- aluminium nitride, Li(Al)-Ge(Al), charge 0, spin 1/2, about Cs symmetry, nucleus: Al with 4 N at 1.87 to 1.90 Å, 1.89 Å from the atom with the most spin: DD-PBE0 on HSE06 geometries e²qQ/h of ²⁷Al 4.57 MHz, net spin within the atom's Voronoi cell -0.001 electrons
- sapphire (aluminium oxide), Zr(Al)-Si(Al), charge +1, spin 1/2, about C1 symmetry, nucleus: Al with 6 O at 1.84 to 1.98 Å, 3.66 Å from the atom with the most spin: DD-PBE0 on HSE06 geometries (remark: this charge is never the stable one; the sign means little, as η is near 1) e²qQ/h of ²⁷Al -2.63 MHz